r²SCAN predicts that Lu2O2(CO3) (Cmcm, No. 63) has an atomic volume of 11 Å3/atom.